Computed values

Compound; System; Functional; Remark; Result
reaction MoO2(acac)2* → MoO2(CH3C(O)CHC(CH2)O)(acac)* + H* on Mo(321) precovered with 5.4 CH3 per nm²; 1.67 nm² cell, acac: acetylacetonate; harmonic transition-state theory on RPBE//rev-vdW-DF2; "the layer rearranges into a higher form than its reference, and a lower one may exist; a stray imaginary mode, so a lower structure may lie near; the search may have missed a lower arrangement of the layer; may be too fast, as any rise to the separated fragments isn't counted"; "log10(k_1/s⁻¹), forward step, T = 200 °C 7.8; log10(k_1/s⁻¹), forward step, T = 300 °C 8.9; log10(k_1/s⁻¹), forward step, T = 400 °C 9.7"
dissociation of adsorbed CHCHCCHO into adsorbed CHCHCCO and H on Ir(100); -; harmonic transition-state theory on r²SCAN+rVV10//rev-vdW-DF2; the same calculation in rev-vdW-DF2 missed its lab check on barriers; "log10(k_1/s⁻¹), forward step, T = 200 °C 6.4; log10(k_1/s⁻¹), forward step, T = 300 °C 7.8; log10(k_1/s⁻¹), forward step, T = 400 °C 8.8; log10 of the reverse rate constant in s⁻¹ at 300 °C, per site at unit coverages 7.1"
the reaction Ru(C6H6)(chd)* → Ru(cyclo[CCHCHCHCHCH])(chd)* + H* on Al-terminated RuAl(100) precovered with 14.9 Al per nm²; 1.61 nm² cell, chd: 1,3-cyclohexadiene; harmonic transition-state theory on RPBE//rev-vdW-DF2; "the layer is metastable; may be too fast, as any rise to the separated fragments isn't counted; the reactant is unbound in this method, so this means little"; "log10(k_1/s⁻¹), forward step, T = 200 °C 0.4; log10(k_1/s⁻¹), forward step, T = 300 °C 2.5; log10(k_1/s⁻¹), forward step, T = 400 °C 3.9"
reaction SiN(CH3)2* + H* → HN(CH3)2* + Si* on Ni/Si-terminated NiSi(010) (axes b < a < c); -; harmonic transition-state theory on optB88-vdW//rev-vdW-DF2; "the same calculation in rev-vdW-DF2 missed its lab check on barriers; the saddle is only one stage's, and another may be higher; DFT didn't follow the whole path"; "base-10 logarithm of the per-site forward rate constant in s⁻¹ at 200 °C and unit coverages -3.2; base-10 logarithm of the per-site forward rate constant in s⁻¹ at 300 °C and unit coverages -0.3; base-10 logarithm of the per-site forward rate constant in s⁻¹ at 400 °C and unit coverages 1.8; log10 of the reverse rate constant in s⁻¹ at 300 °C, per site at unit coverages 3.3"
reaction CH3OH* → CH3* + OH* on Ru(0001) precovered with 1.9 (MeCp) per nm²; 1.59 nm² cell; harmonic transition-state theory on optB88-vdW//rev-vdW-DF2; the same calculation in rev-vdW-DF2 missed its lab check on clean surfaces' barriers; "log10(k_1/s⁻¹), forward step, T = 200 °C -0.6; log10(k_1/s⁻¹), forward step, T = 300 °C 1.8; log10(k_1/s⁻¹), forward step, T = 400 °C 3.6; log10 of the reverse rate constant in s⁻¹ at 300 °C, per site at unit coverages -6.2; decadic logarithm of the reactive sticking coefficient at 300 °C in the absence of blocking by the layer -8.9"
bond-breaking step C₂H₅* → CH₃* + CH₂* on the Al/Cu-terminated (101) slab of θ-CuAl₂; -; harmonic transition-state theory on rev-vdW-DF2; this method missed its lab check on barriers; "log10(k_1/s⁻¹), forward step, T = 200 °C -7.0; log10(k_1/s⁻¹), forward step, T = 300 °C -3.5; log10(k_1/s⁻¹), forward step, T = 400 °C -1.0; log10 of the reverse rate constant in s⁻¹ at 300 °C, per site at unit coverages -0.9"
surface step Si₂H₆* + I* → SiH₃SiH₂* + HI* on the Si-terminated (112) surface of tetragonal MoSi₂ with 5.6 pre-adsorbed I per nm²; 1.24 nm² cell; harmonic transition-state theory on optB88-vdW//rev-vdW-DF2; "the same calculation in rev-vdW-DF2 missed its lab check on clean surfaces' barriers; the surface itself rearranges; the layer rearranges into a higher form than its reference, and a lower one may exist; the search may have missed a lower arrangement of the layer"; "base-10 logarithm of the per-site forward rate constant in s⁻¹ at 200 °C and unit coverages -3.1; base-10 logarithm of the per-site forward rate constant in s⁻¹ at 300 °C and unit coverages -0.5; base-10 logarithm of the per-site forward rate constant in s⁻¹ at 400 °C and unit coverages 1.4; log10 of the reverse rate constant in s⁻¹ at 300 °C, per site at unit coverages 4.0"
AlH(CH₃)₂* → AlH(CH₃)* + CH₃* over NiAl(110) terminated by Al and Ni, cyclopentadienyl precoverage 3.7 nm⁻²; 1.64 nm² cell; harmonic transition-state theory on optB88-vdW//rev-vdW-DF2; "the same calculation in rev-vdW-DF2 missed its lab check on clean surfaces' barriers; the layer rearranges into a higher form than its reference, and a lower one may exist; the barrier may be far too high, as the path may not begin at the reactant's lowest pose"; "log10(k_1/s⁻¹), forward step, T = 200 °C 4.8; log10(k_1/s⁻¹), forward step, T = 300 °C 6.1; log10(k_1/s⁻¹), forward step, T = 400 °C 7.0"
CH₂NH* dissociation into CH₂* and NH* on the Co/Si-terminated CoSi₂(110) surface; -; harmonic transition-state theory on r²SCAN+rVV10//rev-vdW-DF2; the same calculation in rev-vdW-DF2 missed its lab check on barriers; "log10(k_1/s⁻¹), forward step, T = 200 °C 5.3; log10(k_1/s⁻¹), forward step, T = 300 °C 6.6; log10(k_1/s⁻¹), forward step, T = 400 °C 7.6; log10 of the reverse rate constant in s⁻¹ at 300 °C, per site at unit coverages -1.8; base-10 logarithm of the reactive sticking coefficient at 300 °C 0.0"
Hf(NH₂)F₃* → Hf(HF)(NH)F₂* on Hf/N-terminated HfN(100); -; harmonic transition-state theory on RPBE//rev-vdW-DF2; "probably too high; no saddle, and the path may rise further"; "log10(k_1/s⁻¹), forward step, T = 200 °C -15.6; log10(k_1/s⁻¹), forward step, T = 300 °C -10.2; log10(k_1/s⁻¹), forward step, T = 400 °C -6.5; lg(k_rev/s⁻¹) at 300 °C 10.7"
cyclo[C(O)CHCH₂CHCHCHCHCH]_ads → cyclo[CCHCH₂CHCHCHCHCH]_ads + O_ads at the rhodium (100) surface; -; harmonic transition-state theory on rev-vdW-DF2; this method missed its lab check on barriers; "log10(k_1/s⁻¹), forward step, T = 200 °C -0.7; log10(k_1/s⁻¹), forward step, T = 300 °C 1.8; log10(k_1/s⁻¹), forward step, T = 400 °C 3.5; log10 of the reverse rate constant in s⁻¹ at 300 °C, per site at unit coverages 4.3"
surface reaction Al(C₂H₅)Cl* → AlCl* + C₂H₅* over Al-terminated D0_23-ZrAl₃(110); -; harmonic transition-state theory on optB88-vdW//rev-vdW-DF2; the same calculation in rev-vdW-DF2 missed its lab check on barriers; "log10(k_1/s⁻¹), forward step, T = 200 °C 8.0; log10(k_1/s⁻¹), forward step, T = 300 °C 8.8; log10(k_1/s⁻¹), forward step, T = 400 °C 9.3; log10 of the reverse rate constant in s⁻¹ at 300 °C, per site at unit coverages 11.7"
reaction Al(C₂H₅)₂(dmap)* → Al(C₂H₅)₂* + dmap* on Al-terminated Ni₂Al₃(101̄1); dmap: 1-dimethylamino-2-propoxide; harmonic transition-state theory on r²SCAN+rVV10//rev-vdW-DF2; the same calculation in rev-vdW-DF2 missed its lab check on barriers; "log10(k_1/s⁻¹), forward step, T = 200 °C 7.3; log10(k_1/s⁻¹), forward step, T = 300 °C 8.4; log10(k_1/s⁻¹), forward step, T = 400 °C 9.1; log10 of the reverse rate constant in s⁻¹ at 300 °C, per site at unit coverages 6.1; base-10 logarithm of the reactive sticking coefficient at 300 °C 0.0"
reaction of adsorbed Si₃H₈ with adsorbed chlorine to form adsorbed SiH₃SiH₂SiH₂ and adsorbed HCl on Si/Ti-terminated C54-TiSi₂(131), with cell axes ordered a < b < c; -; harmonic transition-state theory on RPBE//rev-vdW-DF2; "close to its periodic image, so may depend on the cell's size; a reactant or product has no intact minimum"; "base-10 logarithm of the per-site forward rate constant in s⁻¹ at 200 °C and unit coverages -10.1; base-10 logarithm of the per-site forward rate constant in s⁻¹ at 300 °C and unit coverages -6.0; base-10 logarithm of the per-site forward rate constant in s⁻¹ at 400 °C and unit coverages -3.2"
reaction Al(hfac)Cl2* → Al(hfac)Cl* + Cl* on Al/Cu-terminated η2-CuAl(001) (axes b < c < a); hfac: hexafluoroacetylacetonate; harmonic transition-state theory on optB88-vdW//rev-vdW-DF2; the same calculation in rev-vdW-DF2 missed its lab check on barriers; "log10(k_1/s⁻¹), forward step, T = 200 °C 12.2; log10(k_1/s⁻¹), forward step, T = 300 °C 12.2; log10(k_1/s⁻¹), forward step, T = 400 °C 12.2; log10 of the reverse rate constant in s⁻¹ at 300 °C, per site at unit coverages 9.1; base-10 logarithm of the reactive sticking coefficient at 300 °C 0.0"
step NH₂* + O* → NH* + OH* on Mo₅Si₃(110) with Si termination; -; harmonic transition-state theory on r²SCAN+rVV10//rev-vdW-DF2; the same calculation in rev-vdW-DF2 missed its lab check on barriers; "base-10 logarithm of the per-site forward rate constant in s⁻¹ at 200 °C and unit coverages -6.4; base-10 logarithm of the per-site forward rate constant in s⁻¹ at 300 °C and unit coverages -3.0; base-10 logarithm of the per-site forward rate constant in s⁻¹ at 400 °C and unit coverages -0.6; log10 of the reverse rate constant in s⁻¹ at 300 °C, per site at unit coverages 1.2"
SiHCl₃* → SiCl₃* + H* on Co/Si-terminated CoSi(100) with 1.9 EtCp/nm² preadsorbed; 1.56 nm² cell; harmonic transition-state theory on optB88-vdW//rev-vdW-DF2; "the same calculation in rev-vdW-DF2 missed its lab check on clean surfaces' barriers; it may split as it lands; may be too fast, as any rise to the separated fragments isn't counted"; "log10(k_1/s⁻¹), forward step, T = 200 °C 7.6; log10(k_1/s⁻¹), forward step, T = 300 °C 8.5; log10(k_1/s⁻¹), forward step, T = 400 °C 9.1"